{"compound": "YAl3N4", "space_group": "P3m1", "method": "r2SCAN", "theoretical smallest direct gap [eV]": 2.995}
{"compound": "W2MoS3Se3", "system": "freestanding sheet", "method": "PBE", "theoretical smallest direct gap [eV]": 1.611}
{"compound": "Rb2PdF6", "space_group": "Fm-3m, No. 225", "system": "-3% equibiaxial strain in (001), other strain components zero", "method": "GLLB-SC", "theoretical smallest direct gap [eV]": 3.998}
{"compound": "Na2BiNbO6", "space_group": "R3, No. 146", "system": "with the lattice vectors of Na2TaNbO6", "method": "HSE06@PBE", "theoretical smallest direct gap [eV]": 3.516}